* a-SiO2 with an OH site density of 4.1 sites/nm², reaction AcOH → OAc* + H* (by O-H scission, opening one of the surface's Si-O bonds; AcOH = acetic acid), 1.45 nm² supercell, gas pressure 10 Pa: transition-state theory on HSE06-D3(BJ)//r2SCAN+rVV10 (remark: r2SCAN+rVV10 missed its lab check on sticking probabilities; a lower path may exist; one patch of a glass that a learned potential made; the slab has a lower form; with estimated vibrations) log10(k/s⁻¹) from the adsorbed state at 250 °C -2.6
* amorphous Si3N4 film surface with NH2 and NH site densities of 4.3 and 4.3 nm⁻², respectively, reaction Ru(tmm)(CO)3 → Ru(tmm)(CO)2* + CO (Ru(tmm)(CO)3 = tricarbonyl(trimethylenemethane)ruthenium) at a full inhibitor layer of CF3COOH (bound by CF3COOH + NH2* → C2O2F3* + NH3; 3.4 per nm²), 1.16 nm² supercell, gas pressure 10 Pa: transition-state theory on HSE06-D3(BJ)//r2SCAN+rVV10 (remark: not checked against measurements; its edge-sharing tetrahedra may be unusually reactive; one patch of a glass that a learned potential made; the slab has a lower form; with estimated vibrations) log10(k/s⁻¹) from the adsorbed state at 250 °C -9.6
* amorphous HfO2 with 6.7 OH per nm², reaction O-H* + HfCp2Me2 → O-Hf(C5H5)Me2* + CpH (HfCp2Me2 = bis(cyclopentadienyl)dimethylhafnium) at a full inhibitor layer of acetic acid (bound by AcOH + OH* → C2H3O2* + H2O; 6.7 per nm²), less one molecule per cell,, 1.19 nm² cell, gas at 10 Pa: transition-state theory on HSE06-D3(BJ)//r2SCAN+rVV10 (remark: not checked against measurements; a surface atom is drawn up, over an unknown barrier; from a constrained structure, not a true saddle; one patch of a glass that a learned potential made; with estimated vibrations) log10(k/s⁻¹) from the adsorbed state at 250 °C -15.0